DFT-PBEsol run on SrLa2S2H4 (I4/mmm) finished: heat of formation = -1.3 eV per atom
DFT (r2SCAN) run on LaO4W (Cmmm, No. 65) finished: heat of formation = -2.7 eV per atom
vdW-DF2 run on CsBrCl2 (cesium dichlorobromide) (R-3m, No. 166) finished: heat of formation = -1.4 eV per atom
r2SCAN+D3(BJ)-ATM run on AgAlBrCl3 (P1, No. 1) (remark: doubtful: it includes the strain energy of another functional's geometry) finished: heat of formation = -1.4 eV per atom
MACE-MPA-0 (machine-learned potential) run on Mg2GeZn2O5 (R3m) finished: heat of formation = -1.9 eV per atom
MACE-MPA-0 (machine-learned potential) run on LaTiNO2 (I212121) finished: heat of formation = -2.8 eV per atom
MACE-MPA-0 (machine-learned potential) run on TaVGe (I4/mmm) finished: heat of formation = -0.3 eV per atom
hybrid DFT (HSE06) run on Ge4IrPd (P4/mmm, No. 123) finished: heat of formation = -0.3 eV per atom
hybrid DFT (HSE06) run on LiScTe2 (R-3m) (remark: doubtful: it includes the strain energy of another functional's geometry) finished: heat of formation = -1.4 eV per atom
vdW-DF3-opt2 run on Ba2H7Re (Cm, No. 8) finished: heat of formation = -0.5 eV per atom
DFT (r2SCAN) run on Ga6N2P2SbAs (P1) finished: heat of formation = -0.3 eV per atom
DFT (LDA) run on Al3Ga3InSb7 (R3m, No. 160) (remark: doubtful: it includes the strain energy of another functional's geometry) finished: heat of formation = -0.1 eV per atom